Simulation summary

We ran DFT (PBEsol) on Y2NiCoO6 (P-6m2) (remark: not the ground state) and found that its mass density is 5.502 g cm⁻³, its average nearest-neighbor distance ⟨d_NN⟩ is 1.934 Å, its unit cell dimension a is 3.504 Å, its lattice parameter c is 11.11 Å and its average distance from the Ni site to its 5 nearest neighbors is 1.942 Å. We ran PBE+U on CdNi4O7 (C2/c) and found that its unit cell dimension a is 13.26 Å, its unit-cell edge length b is 9.656 Å, its lattice parameter c is 5.251 Å and its lattice angle β of the conventional cell is 109.7 °. We ran r2SCAN meta-GGA on RbCoInF6 (Imma) and found that its net spin moment is 0.00 μB/atom. We ran DFT-LDA on Fe2CoNiB4 (Pm) and found that its mean atomic volume is 7.5 Å3/atom. We ran DFT (PBE) on PbCdTe2 (R-3m) (-0.5% biaxial strain in the (0001) plane) and found that its unit cell dimension a is 4.458 Å, its lattice parameter c is 21.98 Å, its mass density is 7.568 g cm⁻³, its average nearest-neighbor distance ⟨d_NN⟩ is 3.115 Å, its d_min(Pb–first shell) is 3.256 Å and its largest Pb–ligand distance in the first coordination shell is 3.256 Å. When ordered PtGe0.125Si0.875 (Pm) is calculated with PET-OMat-S (machine-learned potential), the softest optical mode frequency at q = 0 (negative if unstable) is -33.52 cm-1. When orthorhombic-I hafnium(IV) oxide (Pbca) is calculated with DFT (PBE) (remark: doubtful: it includes the strain energy of another functional's geometry), the ΔH_f is -3.61 eV/atom. In experiments on HfO2 (monoclinic, P21/c), the formation enthalpy is -1145 kJ/mol. When Li2PdS2 (Immm) is calculated with DFT (PBE), the mean atomic volume is 18.5 Å3/atom.